Calculated properties

## aqueous cleavage of the Si-P bond of SiH2(OH)-PH2 (a cluster model of phosphorus-doped silicon) by HF2⁻ with NH4⁺, 3 further explicit waters, etchant at 1 mol/L, its parts already together, associative path
LC-ωPBE-D3(BJ)/SMD//B3LYP-D4 results
remark: this method missed its lab check
overall free-energy barrier ΔG‡ (25 °C, largest climb from the reactants or any earlier minimum): 55.2 kJ mol⁻¹
decadic logarithm of the Eyring–Polanyi rate per bond in s⁻¹ at 25 °C with the pre-formed etchant complex at 1 mol dm⁻³: 3.1

## the aqueous cleavage of the Si-N bond of Si(NHSiH3)2F-NHSiH3 (a cluster model of silicon nitride) by water (helped by acetic acid), 3 further explicit waters, etchant at 1 mol/L, associative path
ωB97M-V/C-PCM//B3LYP-D4 results
remark: this method missed its lab check; ωB97M-V's Si-N barriers are far below those from measured etch rates
overall free-energy barrier ΔG‡ (25 °C, largest climb from the reactants or any earlier minimum): 55.8 kJ mol⁻¹
decadic logarithm of the Eyring–Polanyi rate per bond in s⁻¹ at 25 °C with etchant at 1 mol dm⁻³: 3.0

## cleavage of the Si-C bond in SiF₃-C₂H₅ by aqueous HF₂⁻, a cluster model for as-deposited and plasma-treated low-k dielectrics, 3 further explicit waters, etchant at 1 mol/L, associative path
PBE0-D3(BJ)/SMD//B3LYP-D4 results
remark: this method missed its lab check
overall free-energy barrier ΔG‡ (25 °C, largest climb from the reactants or any earlier minimum): 120.8 kJ mol⁻¹
decadic logarithm of the Eyring–Polanyi rate per bond in s⁻¹ at 25 °C with etchant at 1 mol dm⁻³: -8.4

## aqueous scission of the aluminum–nitrogen bond in Al(OH)F(H₂O)-NHAl(OH)₂(H₂O) (a molecular model for AlN) by HF in the presence of H₃O⁺, 3 further explicit waters, etchant at 1 mol/L, its parts already together, a path on which the metal first binds the new group
ωB97M-V/SMD//B3LYP-D4 results
remark: this method missed its lab check; the metal has fewer neighbors than in many solids, so may react far more easily than its film; the metal may hold too few waters; ωB97M-V's barriers on metals are below measured ones; forms with a further bridge, which can be much lower, were left out
overall free-energy barrier ΔG‡ (25 °C, largest climb from the reactants or any earlier minimum): 53.2 kJ mol⁻¹
decadic logarithm of the Eyring–Polanyi rate per bond in s⁻¹ at 25 °C with the pre-formed etchant complex at 1 mol dm⁻³: 3.5

## the aqueous cleavage of the Si-H bond of SiH(NH2)2-H (a cluster model of hydrogen-rich nitride or polysilazane) by water, 3 further explicit waters, in pure water, an alternative to the lowest path found, associative path
r²SCAN-D4/SMD//B3LYP-D4 results
remark: this method missed its lab check
overall free-energy barrier ΔG‡ (25 °C, largest climb from the reactants or any earlier minimum): 66.7 kJ mol⁻¹

## H₃PO₄-mediated hydrolytic cleavage of the silicon–hydrogen bond of Si(SiH₃)F₂-H (a molecular model of silicon) in water, 3 further explicit waters, etchant at 1 mol/L, associative path
ωB97M-V/SMD//B3LYP-D4 results
remark: this method missed its lab check
overall free-energy barrier ΔG‡ (25 °C, largest climb from the reactants or any earlier minimum): 72.0 kJ mol⁻¹
decadic logarithm of the Eyring–Polanyi rate per bond in s⁻¹ at 25 °C with etchant at 1 mol dm⁻³: 0.2
log_10 of the per-bond second-order Eyring rate constant (M⁻¹ s⁻¹) at 25 °C in the dilute limit: 0.2

## water-induced Si–O bond scission in aqueous SiF₃-OSi(OH)₃ (a molecular model of SiO₂), 4 further explicit waters, in pure water, associative path
LC-ωPBE-D3(BJ)/SMD//B3LYP-D4 results
remark: this method missed its lab check
overall free-energy barrier ΔG‡ (25 °C, largest climb from the reactants or any earlier minimum): 40.2 kJ mol⁻¹
log10 of the reaction rate per bond in 1/s from the Eyring equation for pure water at 25 °C: 5.7

## the aqueous oxidation of the Ge-Ge bond of GeH(OH)2-GeH3 (a cluster model of germanium) by H2O2 with F⁻, 3 further explicit waters, etchant at 1 mol/L, its parts already together, multistep oxidation
PBE0-D3(BJ)/SMD//B3LYP-D4 results
remark: this method missed its lab check; ωB97M-V's barriers for Ge and SiGe are far above those from measured etch rates
overall free-energy barrier ΔG‡ (25 °C, largest climb from the reactants or any earlier minimum): 110.2 kJ mol⁻¹
decadic logarithm of the Eyring–Polanyi rate per bond in s⁻¹ at 25 °C with the pre-formed etchant complex at 1 mol dm⁻³: -6.5

## the aqueous cleavage of the Si-Si bond of SiH(OSiH3)(SiH3)-SiH3 (a cluster model of silicon's native oxide) by water (helped by NH3), 3 further explicit waters, etchant at 1 mol/L, an alternative to the lowest path found, associative path
ωB97M-V/C-PCM//B3LYP-D4 results
remark: this method missed its lab check
overall free-energy barrier ΔG‡ (25 °C, largest climb from the reactants or any earlier minimum): 61.7 kJ mol⁻¹

## etch reaction in which H₃PO₄ in water breaks the Zn-O bond of Zn(OH)(H₂O)₂-OGa(OH)₂(H₂O) (a cluster mimicking IGZO, ITO or another oxide of In, Ga, Zn or Sn), 3 further explicit waters, etchant at 1 mol/L, a path on which the metal first binds the new group
ωB97M-V/SMD//B3LYP-D4 results
remark: this method missed its lab check; the metal has fewer neighbors than in many solids, so may react far more easily than its film; the metal may hold too few waters; ωB97M-V's barriers on metals are below measured ones; forms with a further bridge, which can be much lower, were left out
overall free-energy barrier ΔG‡ (25 °C, largest climb from the reactants or any earlier minimum): 33.7 kJ mol⁻¹
decadic logarithm of the Eyring–Polanyi rate per bond in s⁻¹ at 25 °C with etchant at 1 mol dm⁻³: 6.9

## aqueous reaction of HF with B(OH)₂-OSi(OH)₃ (a model cluster for borosilicate glass) that breaks the B–O bond, 2 further explicit waters, etchant at 1 mol/L, associative path
ωB97M-V/SMD//B3LYP-D4 results
remark: this method missed its lab check
overall free-energy barrier ΔG‡ (25 °C, largest climb from the reactants or any earlier minimum): 57.7 kJ mol⁻¹
decadic logarithm of the Eyring–Polanyi rate per bond in s⁻¹ at 25 °C with etchant at 1 mol dm⁻³: 2.7
log_10 of the per-bond second-order Eyring rate constant (M⁻¹ s⁻¹) at 25 °C in the dilute limit: 2.7

## F⁻-induced Si–O bond scission in Si(CH₃)(OH)₂–OSiH₃ (low-k SiCOH cluster model) in aqueous solution, 4 further explicit waters, etchant at 1 mol/L, associative path
ωB97M-V/C-PCM//B3LYP-D4 results
remark: this method missed its lab check
overall free-energy barrier ΔG‡ (25 °C, largest climb from the reactants or any earlier minimum): 57.8 kJ mol⁻¹
decadic logarithm of the Eyring–Polanyi rate per bond in s⁻¹ at 25 °C with etchant at 1 mol dm⁻³: 2.7

## reaction of the NH₂O⁻ ion with SiH(GeH₃)₂-H (a cluster model of SiGe) in water that breaks the Si-H bond, 3 further explicit waters, etchant at 1 mol/L, an alternative to the lowest path found, associative path
ωB97M-V/SMD//B3LYP-D4 results
remark: this method missed its lab check; rough, as a constrained structure stands in for a saddle
overall free-energy barrier ΔG‡ (25 °C, largest climb from the reactants or any earlier minimum): 81.7 kJ mol⁻¹

## Ti-O bond-breaking step in the wet etch of Ti(OSiH₃)₂(OH)-OSiH₃ (cluster model of Ti silicate) by aqueous HF with H₃O⁺, 3 further explicit waters, etchant at 1 mol/L, its parts already together, a path on which the metal first binds the new group
ωB97M-V/C-PCM//B3LYP-D4 results
remark: this method missed its lab check; the metal has fewer neighbors than in many solids, so may react far more easily than its film; the metal may hold too few waters; ωB97M-V's barriers on metals are below measured ones; forms with a further bridge, which can be much lower, were left out
overall free-energy barrier ΔG‡ (25 °C, largest climb from the reactants or any earlier minimum): 37.2 kJ mol⁻¹
decadic logarithm of the Eyring–Polanyi rate per bond in s⁻¹ at 25 °C with the pre-formed etchant complex at 1 mol dm⁻³: 6.3

## wet-etch step in which aqueous NH₂O⁻ breaks the Si-Ge bond of the SiGe cluster model SiH(GeH₃)(OH)-GeH₃, 3 further explicit waters, etchant at 1 mol/L, associative path
LC-ωPBE-D3(BJ)/SMD//B3LYP-D4 results
remark: this method missed its lab check; ωB97M-V's barriers for Ge and SiGe are far above those from measured etch rates
overall free-energy barrier ΔG‡ (25 °C, largest climb from the reactants or any earlier minimum): 40.3 kJ mol⁻¹
decadic logarithm of the Eyring–Polanyi rate per bond in s⁻¹ at 25 °C with etchant at 1 mol dm⁻³: 5.7

## reaction of OH⁻ with Si(CF₃)(OH)₂-OSiH₃ in water that breaks the Si-O bond (cluster model of a low-k film or silane monolayer), 3 further explicit waters, etchant at 1 mol/L, an alternative to the lowest path found, associative path
ωB97M-V/C-PCM//B3LYP-D4 results
remark: this method missed its lab check
overall free-energy barrier ΔG‡ (25 °C, largest climb from the reactants or any earlier minimum): 49.3 kJ mol⁻¹